## BaAgSF (P4/nmm)
DFT-r2SCAN results
hole polaron effective mass: 4.3 m0

## LaBN2 (P-1)
DFT-r2SCAN results
hole polaron effective mass: 2.6 m0

## GeNF (Cmc21)
r²SCAN+rVV10 and r²SCAN results
hole polaron effective mass: 5.1 m0

## CuHg2AlS4 (I-4)
DFT-r2SCAN results
hole polaron effective mass: 1.3 m0

## CuIn3Se5 (P1)
r²SCAN+rVV10 and r²SCAN results
hole polaron effective mass: 0.63 m0

## CuAu-ordered Ga0.5Al0.5As (P-4m2)
DFT-r2SCAN results
hole polaron effective mass: 0.48 m0

## Bi4MgO9 (P2/c)
DFT-r2SCAN results
hole polaron effective mass: 5.4 m0

## chalcopyrite magnesium germanium phosphide
DFT-r2SCAN results
hole polaron effective mass: 0.46 m0

## Ag3SbS4 (Pmn21)
DFT-r2SCAN results
hole polaron effective mass: 0.74 m0

## Zn5In2S8 (I-4m2)
DFT-r2SCAN results
hole polaron effective mass: 1.4 m0

## Cd3Se2S (Cc)
r²SCAN+rVV10 and r²SCAN results
hole polaron effective mass: 0.91 m0

## chalcopyrite MgSnAs2 (I-42d)
r²SCAN+rVV10 and r²SCAN results
hole polaron effective mass: 0.39 m0

## CdZnGe2As4 (I-4)
DFT-r2SCAN results
hole polaron effective mass: 0.25 m0

## Al2S3 (R-3c)
DFT-r2SCAN results
hole polaron effective mass: 1.1 m0

## zinc cyanamide (R-3m)
DFT-r2SCAN results
hole polaron effective mass: 2.3 m0

## CaSnO2S (P4mm)
DFT-r2SCAN results
hole polaron effective mass: 3.0 m0

## LiTlO2 (I41/amd)
DFT-r2SCAN results
hole polaron effective mass: 3.6 m0

## Ag3Sn2Si3P6 (I-43m)
DFT-r2SCAN results
hole polaron effective mass: 0.77 m0

## YBi3V4O16 (C222)
DFT-r2SCAN results
hole polaron effective mass: 5.3 m0

## GeNb2O6 (Cc)
DFT-r2SCAN results
hole polaron effective mass: 5.4 m0

## AgAsO3 (C2/m)
DFT-r2SCAN results
hole polaron effective mass: 4.2 m0

## MgZnSe2 (Pmn21)
r²SCAN+rVV10 and r²SCAN results
hole polaron effective mass: 1.0 m0

## LiGaRh4O8 (F-43m)
DFT-r2SCAN results
hole polaron effective mass: 6.2 m0

## ordered Cd0.5Zn0.5S (Pmc21)
DFT-r2SCAN results
hole polaron effective mass: 1.1 m0

## SrSb2O4 (C2/m)
r²SCAN+rVV10 and r²SCAN results
hole polaron effective mass: 5.9 m0

## Zr2Ni2AlSb (I-42d)
DFT-r2SCAN results
hole polaron effective mass: 1.4 m0

## Hf2Ni2AlBi (I-42d)
DFT-r2SCAN results
hole polaron effective mass: 1.0 m0

## Zr3Ni4Bi2Sb2 (I-42m)
DFT-r2SCAN results
hole polaron effective mass: 1.2 m0

## wurtz-stannite Ag2CdSnS4
r²SCAN+rVV10 and r²SCAN results
hole polaron effective mass: 0.78 m0

## Mg2Cd2TeSe3 (C2)
r²SCAN+rVV10 and r²SCAN results
hole polaron effective mass: 0.91 m0

## Bi3ScO6 (R-3)
DFT-r2SCAN results
hole polaron effective mass: 3.2 m0

## HfTiS4 (P2/m)
r²SCAN+rVV10 and r²SCAN results
hole polaron effective mass: 1.1 m0